formula  space group  case  method  remark  electron affinity χ [eV]  measured
Na2CdCl4  Pbam  (010) surface, 5.9 Å film  HSE06@PBE  -  2.62  -
orthorhombic N2SiZn  Pna21  (010) surface plane, 6.2 Å thick film  LDA  -  3.65  -
diamond-cubic Ge  Fd-3m  (311) surface plane, 8.7 Å thick hydrogen-passivated film  PBEsol  -  3.60  -
HfSTe  -  2D form, +2% in-plane biaxial strain  PBE  -  4.60  -
ordered Hf0.5Ti0.5O2  P21/c  (010) surface plane, 9.5 Å thick film  LDA  -  5.06  -
H3Li2Na  P-3m1  (10-10) surface plane, 13.1 Å thick film  MS2  -  1.08  -
F4GaRb  I-4m2  (100) surface plane, 3.7 Å thick film  LDA  -  3.54  -
S2Se4Sn3  R3  2D form, 1 layer thick  PBE+D3  doubtful  5.25  -
S2W  -  2D form  LDA  -  4.15  -
PtS2  -  2D form  HSE06@PBE  -  4.32  -
portlandite CaH2O2  -  2D form, 3 ML  vdW-DF-cx  -  0.77  -
wurtzite InN  P63mc  (11-20) surface plane, 8.8 Å thick film  RPBE  -  4.70  InN (P63mc): electron affinity 5.7 eV
ordered PbTe0.75Se0.25  -  2D form  PBE  doubtful  3.45  -
Al2InP3  P3m1  (11-20) surface plane, 7.9 Å thick film  PBEsol  -  4.29  -
AlO3Y  R-3c  (11-20) surface plane, 5.3 Å thick film  PBEsol  doubtful: the cells may differ in a second way, such as a distortion that only some of them made, so their differences needn't come from the stated change  2.15  -
AsCd2Cl  P3m1  (11-20) surface plane, 4.5 Å thick film  PBE  -  3.74  -
ordered Mg0.5Zn0.5O  Pmn21  (100) surface plane, 9.9 Å thick film  PBE0@PBE  -  3.09  -
ordered Hf0.5Zr0.5S2  P2/m  2D form, 2 ML  LDA  -  5.51  -
HfO2  Pca21  (010) surface plane, 15.0 Å thick film  WC  -  3.41  HfO2 (phase not stated): electron affinity 2.5 eV
hexagonal La2O3  P-3m1  (0001) surface plane, 12.1 Å thick film  PBEsol  -  1.54  La2O3 (P-3m1): electron affinity 1.9 eV
AlGaN3Sc  Imm2  (010) surface plane, 4.4 Å thick film  HSE06  -  2.08  -
carobbiite (FK)  -  (001) surface plane, 13.6 Å thick film  PBE  -  0.81  -
CdCl2  R-3m  sheet, 1 layer  rVV10  -  4.40  -
hexagonal O3W  P6/mmm  (11-20) surface plane, 12.3 Å thick film  PBEsol  -  6.33  O3W (P21/c): electron affinity 6.4 eV
ordered Sn0.5Si0.5O2  Pc  (010) surface plane, 5.3 Å thick film  PBEsol  -  5.58  -
tetradymite-type Sb2SeTe2  -  2D form, 2 ML  r2SCAN+D3(BJ)  -  4.25  -
TlI  -  sheet  PBEsol  -  2.73  -
B3 AlAs  -  (110) surface plane, 18.1 Å thick film  MS2  -  4.41  AlAs (F-43m): electron affinity 3.5 eV (approximate value)
GeSi2N4  P21/m  (010) surface, 4.4 Å film  PBE  -  5.06  -
BrMoTe4  P-1  2D form, 1 layer thick  LDA  -  4.14  -
NaLiH4N2  Fdd2  (010) surface, 8.4 Å film  HSEsol  -  1.42  -
GaSe  -  2D form  LDA  -  4.04  -